Calculated properties

compound & case & theory & remark & result \\
\hline
SiO$_{2}$(101) (α-cristobalite, 4.9 F/nm²) & etch step (*O)3SiF + CH3F(g) → (*O)2SiF2 + *OCH3 (CH3F breaking the Si-O back bond), simulation cell of 1.63 nm² & transition-state theory on HSE06-D3(BJ)//r2SCAN+rVV10 & r2SCAN+rVV10 missed its lab check on barriers & log10 of the forward rate per vacant site (s⁻¹) from the gas at a reactant partial pressure of 1 Torr and 25 °C -43.1; log10 of the forward rate per vacant site (s⁻¹) from the gas at a reactant partial pressure of 1 Torr and 250 °C -23.4; log10 of the forward rate per vacant site (s⁻¹) from the gas at a reactant partial pressure of 1 Torr and 600 °C -12.7; log10 of the rate constant in s⁻¹ for reaction from the adsorbed state at 25 °C -36.7; log10 of the rate constant in s⁻¹ for reaction from the adsorbed state at 250 °C -15.9 \\
otherwise H-saturated Si(001)(2×1) containing rebonded SB steps & reaction SiH2Cl2(g) → SiHCl2* + H* (dissociative adsorption) at two neighbouring rebonded atoms at a step's foot (bare Si and bare Si), A = 4.73 nm² per surface cell & transition-state theory on HSE06-D3(BJ)//r2SCAN+rVV10 & r2SCAN+rVV10 missed its lab check on barriers; a barrierless path may exist & log10 of the rate in s⁻¹ per unoccupied site for gas-phase reactant at 1 Torr crossing the barrier at 600 °C 4.6; log10 of the rate in s⁻¹ per unoccupied site for gas-phase reactant at 1 Torr crossing the barrier at 800 °C 4.2; log10 of the rate in s⁻¹ per unoccupied site for gas-phase reactant at 1 Torr crossing the barrier at 1000 °C 3.9 \\
otherwise H-covered Si(110) & reaction C2H2(g) → C2H2* (addition to dangling bonds; one C atom bonds to each site) at two top atoms that surface each other across a trough (bare Ge and bare Ge), 1.25 nm² cell & transition-state theory on RPBE//r2SCAN+rVV10 & r2SCAN+rVV10 missed its lab check on barriers; a lower path may exist & log10 of the rate in s⁻¹ per unoccupied site for gas-phase reactant at 1 Torr crossing the barrier at 400 °C 1.9; log10 of the rate in s⁻¹ per unoccupied site for gas-phase reactant at 1 Torr crossing the barrier at 600 °C 2.5; log10 of the rate in s⁻¹ per unoccupied site for gas-phase reactant at 1 Torr crossing the barrier at 800 °C 2.9; log10 of the rate in s⁻¹ per unoccupied site for gas-phase reactant at 1 Torr crossing the barrier at 1000 °C 3.2 \\